First-principles data

1. silicon (Si), Zn substitutional paired with interstitial H, charge 0, C1 but nearly Cs symmetry, local vibrational mode: the highest of 2, mainly a stretch of Si-H: PBEsol at r²SCAN's lattice (remark: rough, as the stretch pulls hard on its neighbours) harmonic mode frequency ω (64-site supercell, Brillouin zone sampled at one point) 1873 cm⁻¹
2. intermediate 1 for Si-N scission in Si(NH<sub>2</sub>)(OH)<sub>2</sub>-NH<sub>2</sub> (Si3N4 cluster model) by aqueous HF<sub>2</sub>⁻, 3 further explicit waters, etchant at 1 mol/L, associative path; at this point: adduct: B3LYP-D4/C-PCM length of the Si–N bond to the leaving group 1.749 Å, Si–F bond distance (new bond) 1.716 Å, angle θ between the newly formed bond and the bond to the leaving group (LG) 91 °
3. In-Ga-Zn oxide (amorphous, 2:1:1 metal atomic ratio), O atom (bonded to 3 In and 1 Ga; 3.29 Å from the defect) at an O vacancy holding two H (charge +2; as one H on metal and a hydroxyl; the missing O was bonded to 3 In and 1 Zn; nearest metals Zn at 1.8 Å, In at 2.1 Å, In at 2.4 Å, In at 2.4 Å and Ga at 3.8 Å): HSE06 on r²SCAN geometries (remark: such values missed their lab check; a learned potential made the glass) C_Q(¹⁷O) -3.54 MHz
4. wurtzite GaN in P63mc, Mg migration by the vacancy mechanism, path: the lowest for long-range travel within one plane, on Ga's site, paired with a vacancy of Ga, charge -4: HSE (remark: the pair may not be bound; not checked against measurements) activation energy for migration 2.28 eV
5. gas-phase dissociation Zr(MeCp)2(OMe) → Zr(MeCp)2 + OCH3: ωB97M-V//ωB97X-D3(BJ) (remark: not checked against measurements) BDE(0 K) 4.80 eV
6. amorphous SiN:H network in which H makes up 20% of the atoms (Si<sub>44</sub>N<sub>62</sub>H<sub>26</sub> cell), reaction Si-H + HBr → Si-Br + H2 of one molecule with one Si-H bond, at one 1.47 Å bond picked as typical, with the attacked Si bonded to 1 H and 3 N, and the leaving H to 1 Si, in the product: r²SCAN+rVV10 (remark: the glass is a bond-switching model) Si···Br separation of the attacked centre and the guest molecule's Br 2.32 Å
7. H at an O vacancy site in amorphous In Zn oxide with In and Zn in the atomic ratio 1:1: HSE06 (relaxed in HSE06) (remark: a learned potential made the glass; not checked against measurements; only 9 of 21 sites gave a value; in r2SCAN it would probably ionise first at some sites) standard deviation among sites of the lowest barrier to a single H jump between cations, q = +1 0.50 eV
8. a single Mo adatom on one layer of pseudomorphic Pd on Ru(0001): r²SCAN+rVV10 (remark: functionals disagree on its spin; the added element's arrangement is assumed) shortest distance to an Pd atom at the most stable adsorption site 2.59 Å, vertical distance above the outermost atom of the clean surface, at the minimum-energy site 2.05 Å, q<sub>Bader</sub> at the most stable adsorption site 0.63 e, size of the adatom's Hirshfeld spin moment at its lowest-energy binding site 3.78 μB, E<sub>hcp</sub> − E<sub>fcc</sub> -0.012 eV